DFT results

crystal  case  theory  remark  O 1s binding energy shift without final-state effects, relative to the O average in the defect-free film [eV]  O 1s binding energy shift without final-state effects, relative to the same atom in the absence of the defect [eV]
InGaZnO4 (amorphous, low density, 5.24 g/cm³)  O atom (bonded to 2 In and 2 Zn; 3.94 Å from the defect) at an O vacancy holding one H (charge -1; as H on metal; the missing O was bonded to 2 In and 2 Zn; nearest metals Zn at 2.1 Å, In at 2.2 Å, In at 2.3 Å, Zn at 2.3 Å and Ga at 3.4 Å)  r2SCAN  not checked against measurements; a learned potential made the glass; it may ionize in a larger cell; metals trap two of the electrons, and in HSE06 such forms are almost never as stable as charge +1; without the cell's charged background, about 0.2 eV higher per unit of positive charge; with the core hole its sign may differ  0.37  -0.11